Simulation summary

1. chlorine interstitial (Cl_i) in amorphous In-Zn oxide with In:Zn = 1:2, at a site where it rests at charge -1 as a chloride ion, with Cl bonded to Zn at 2.25 Å, Zn at 2.53 Å, In at 2.59 Å, Fermi level at the conduction band minimum, against ½Cl2: HISS (remark: a learned potential made the glass; not checked against measurements; one site in one model) formation energy in charge state -1 -0.79 eV
2. Co(C2H4)Cl on the Al/Co-terminated (110) surface of CoAl: rev-vdW-DF2 (remark: this method missed its lab check) formation energy referenced to solid Co and gas-phase CH4, HCl and H2 0.75 eV
3. CH2NH2 adspecies on the Si termination of C54 TiSi2(111): optB88-vdW//rev-vdW-DF2 (remark: the same calculation in rev-vdW-DF2 missed its lab check) reaction energy to form it from the gases CH4, NH3 and H2 0.66 eV
4. CHCHO adsorbed on Mo(110): rev-vdW-DF2 (remark: this method missed its lab check) reaction energy to form it from the gases CH4, H2O and H2 0.92 eV
5. Ru(C2H5)Cp(CO) adsorbed on Ru(0001): RPBE//rev-vdW-DF2 (remark: the same calculation in rev-vdW-DF2 missed its lab check; some starts fell apart, so it may be short-lived) formation energy referenced to solid Ru and gas-phase CH4, H2O and H2 9.98 eV
6. C_ad on the Al/Sc-terminated (111) facet of Al3Sc: optB88-vdW//rev-vdW-DF2 (remark: the same calculation in rev-vdW-DF2 missed its lab check; an adsorbed atom has sunk below the surface) formation energy referenced to gas-phase CH4 and H2 1.24 eV
7. CH3CHCHC(ads) on Si-terminated WSi2(112), tetragonal phase: rev-vdW-DF2 (remark: this method missed its lab check) formation energy referenced to gas-phase CH4 and H2 3.05 eV
8. surface-bound CHCCC on aluminum-terminated θ-CuAl2(001): RPBE//rev-vdW-DF2 (remark: the same calculation in rev-vdW-DF2 missed its lab check) formation energy referenced to gas-phase CH4 and H2 7.06 eV
9. SiOC(CH3)(CHC(CH3)(O))/Ir(111): r2SCAN+rVV10//rev-vdW-DF2 (remark: the same calculation in rev-vdW-DF2 missed its lab check) formation energy with CH4(g), H2O(g), SiH4(g) and H2(g) as reference species 2.50 eV
10. oxygen vacancy (V_O) close to the interface between amorphous Al2O3 and amorphous In3GaZn2O8, 0.4 Å into the amorphous Al2O3 from interface 2, at a site bonded to 2 Al + 2 Zn, Fermi level at the VBM of amorphous In3GaZn2O8, against O2 molecules: r2SCAN meta-GGA (remark: one site in one model; a lower structure may be missing; not checked against measurements) defect formation energy in charge state +2 0.90 eV
11. MoO(NH3)(OH) on β-Mo2N(001) with both Mo and N atoms in the terminating layer: rev-vdW-DF2 (remark: this method missed its lab check) formation energy referenced to solid Mo and gas-phase NH3, H2O and H2 -3.06 eV
12. N on O's site in amorphous InGaZnO4 (cooled at 3 K/ps), at an O site originally bonded to Ga at 1.82 Å, Zn at 1.91 Å, In at 2.07 Å, Fermi level at the conduction band minimum, against ½N2 and ½O2: HSE06 (relaxed in HSE06) (remark: a learned potential made the glass; not checked against measurements, and a related check on crystals missed; one site in one model) formation energy in charge state +1 5.31 eV, formation energy in charge state 0 4.35 eV, formation energy in charge state -1 4.02 eV